* Co₂IrW (space group Cmcm): r²SCAN DOS at E_F with SOC 0.48 per eV per atom, cohesive energy E_c including the spin-orbit interaction 5.91 eV per atom
* C₂Hf₄SSn (space group P6̄m2): r²SCAN DOS at the Fermi level 0.33 per eV per atom
* HoOs2Si2 (space group I4/mmm): r²SCAN hyperbolic bandwidth 0.00 eV, mean ε2 over 800–2500 nm (interband only, no Drude term) 25
* NiSnSr (space group C2/m): r²SCAN stiffness coefficient c11 66.6 GPa, stiffness coefficient c12 27.1 GPa, stiffness coefficient c13 22.0 GPa, stiffness coefficient c22 121 GPa, stiffness coefficient c23 21.3 GPa, stiffness coefficient c33 60.9 GPa